DFT results

Calculations on a palladium atom occupying a tin lattice site in cassiterite (tin dioxide) (spin state with total moment 0 μB for defect charge 0 and 1 μB for defect charge -1) with r²SCAN (remark: one charge would lose its carrier to a band; such values missed their lab check) yield a relaxation energy (charge 0, from the geometry of charge -1) of 0.94 eV, a Huang Rhys factor (charge 0, from the geometry of charge -1) of 16, an effective phonon energy (charge 0, along the 0/-1 configuration coordinate) of 52 meV, an effective phonon energy (charge -1, along the 0/-1 configuration coordinate) of 46 meV and an emission width at 0 K (hole capture at charge -1) of 0.53 eV.
Calculations on the band of the O-H stretch of weakly hydrogen-bonded OH bonded to Si (the lower in wavenumber of 2 such; one mode per cell) at the reacting site before the step O-SiMe3* + ZrCl4 → O-ZrCl3* + SiMe3Cl (earlier: SiMe3(NMe2) binds at O-H and loses NMe2 as HNMe2) on α-cristobalite SiO2(101) surface with 4.9 single silanol groups per nm² (lateral cell size 1.6 nm²) with GGA-PBEsol (remark: not checked against measurements; rough, from few k-points) yield an infrared intensity (per cell, summed over both in-plane directions) of 560 km/mol.
With PBEsol on HSE06 geometries, we obtain for a magnesium–oxygen defect pair (Mg_B–O_N) in h-boron nitride (at the measured lattice, charge -1, spin 1/2, about Cs symmetry, nucleus: N with 3 B at 1.43 to 1.45 Å, 4.11 Å from the atom with the most spin, mean of 2 alike) an isotropic ¹⁴N hyperfine coupling a of 0.82 MHz, an axial ¹⁴N hyperfine coupling b (A∥ = a + 2b) of 0.12 MHz, a quadrupole coupling eQVzz/h of ¹⁴N of 0.24 MHz and a net spin on the atom (in its Voronoi cell) of 0.002 electrons.
With r2SCAN-D4/SMD//B3LYP-D4, we obtain for OH⁻-induced Si-H bond rupture in the SiH2(GeH3)-H cluster of SiGe, with N(CH3)4⁺, in water (with 3 extra waters treated explicitly, 1 mol L⁻¹ preassembled etchant, via an associative path other than the lowest path identified) (remark: this method missed its lab check) a Gibbs energy barrier at 25 °C (largest rise from the reactants or any minimum reached first) of 61.4 kJ/mol.
Calculations on a short-circuited TaN(111)/Hf0.5Zr0.5O2(001)/TaN(111) capacitor with a polar Pca2_1 film and Ta-terminated electrodes (ordered-alloy film of 8 cation layers, rocksalt TaN strained to the film lattice, monodomain with sharp interfaces, P relative to cubic fluorite, 1/2 O added per outermost cation at the top interface, P directed toward the top electrode) with HSE06 band edges on the r2SCAN+rVV10 line-up (remark: this method missed its lab check; an electrode reconstructed) yield an electron barrier (interface that the polarization points away from) of 1.44 eV, an electron barrier (interface that the polarization points toward) of 1.52 eV, a hole barrier (interface that the polarization points away from) of 4.34 eV and a hole barrier (interface that the polarization points toward) of 4.27 eV.
Calculations on a Si dangling bond (backed by two Si and one Ge, a centre of the Pb family) near the interface of SiO2/Si0.75Ge0.25(001) strained to Si (0.9 Å into the Si0.75Ge0.25 from interface 1, total charge 0, reaction: Si• + H2S → Si-SH + H) with r2SCAN + harmonic transition-state theory (remark: one path at one site in one model; the released atom ends up bonded, not free; only H's modes are counted, with one too many at the saddle; no tunnelling; not checked against measurements) yield a kinetic isotope effect on the forward rate, hydrogen over deuterium (at 125 °C) of 2.2, a kinetic isotope effect on the forward rate, hydrogen over deuterium (at 400 °C) of 1.5, a kinetic isotope effect on the reverse rate, hydrogen over deuterium (at 125 °C) of 1.8 and a kinetic isotope effect on the reverse rate, hydrogen over deuterium (at 400 °C) of 1.3.
With RPBE, we obtain for Mn on a Ni site at the Σ5 (210)[001] symmetric tilt grain boundary of CaF2-type NiSi2 (1 solute atom per 1.30 nm²) (remark: not checked against measurements) a segregation energy from a substitutional site in bulk NiSi2 (negative if bound) (most stable site) of 0.03 eV.
With r2SCAN+rVV10, we obtain for the band of the symmetric N-C stretch of CH3 bonded to N (the higher in wavenumber of 2 such; 3 modes per cell) at the reacting site after the step Hf(NMe2)4 → Hf(NMe2)3* + NMe2* on clean AlN(10-10) slab (lateral cell size 0.9 nm²) (remark: the product may have lower forms) a mean length of the stretching bonds of 1.457 Å and a Cartesian force constant between the bond's two atoms (along the bond) of 18.9 eV/Å².